First-principles data

r²SCAN+rVV10 on r²SCAN geometries gives cleavage through a sheet of Si on Mo sites in the (100) plane of Mo (Im-3m) (2.52 Si per nm² or 1 per 4 primitive cells of the plane, neutral cell, cut between atomic planes 1.58 Å apart) (remark: the same calculation in r2SCAN missed its lab check; r2SCAN probably overstates the clean faces' magnetism) a change in relaxed work of separation per Si atom (bulk-to-surface segregation energy, negative if embrittling) of -1.38 eV and a relaxed (W_sep − W_sep,pure)/W_sep,pure of -7.4 %.